DFT results

Formula	Symmetry	System	Functional	Remark	Result
Ca10 Pb1 Sb5	Amm2	dopants far apart	DFT (r2SCAN)	-	D(E) averaged from about 0.4 eV below to about 0.4 eV above E_F 0.250 states/eV per atom; energy of the pair relative to the two isolated defects 0.009 eV
Hf3 S2 Se1 Te3	R3	atomically thin sheet, 1-layer	r2SCAN+D3(BJ)	-	ionization potential (IP) 4.89 eV
orthorhombic PdSn(110)	-	9.9 Å slab	hybrid DFT (HSE06)	doubtful	D(E) averaged from about 0.2 eV below to about 0.2 eV above E_F 0.252 states/eV per atom
In2 Rh2 Sn1(100)	P4/mbm	10.6 Å slab	rev-vdW-DF2	doubtful: it includes the strain energy of another functional's geometry	E_surf 1.18 J/m2